Calculated properties

crystal; system; functional; remark; EB(Ga 2p) − ⟨EB(Ga 2p, defect-free film)⟩ [eV]
amorphous InGaZnO4 of low density (5.53 g/cm³); "Ga atom (neighbours O at 1.82, 1.82, 1.85 and 1.91 Å; nearest metal In at 2.99 Å; 2.52 Å from the defect) at interstitial H (charge +1; as a hydroxyl; nearest metals Zn at 2.4 Å, Ga at 2.5 Å, Ga at 2.5 Å, In at 2.6 Å and In at 3.0 Å)"; r²SCAN ΔSCF; "not checked against measurements; a learned potential made the glass; without the cell's charged background, about 0.2 eV higher per unit of positive charge"; 0.72
amorphous Ga₂O₃; "Ga atom (with a share of the trapped electrons; neighbours O at 1.88, 1.91 and 1.95 Å; nearest metal Ga at 2.44 Å; 3.81 Å from the defect) at interstitial H (charge -1; as a hydroxyl; nearest metals Ga at 2.4 Å, Ga at 2.5 Å, Ga at 2.5 Å, Ga at 2.6 Å and Ga at 2.7 Å)"; r²SCAN ΔSCF; "not checked against measurements; a learned potential made the glass; metals trap two of the electrons, and in HSE06 such forms are almost never as stable as charge +1; includes a lasting rearrangement of the glass; without the cell's charged background, about 0.2 eV higher per unit of positive charge"; -0.30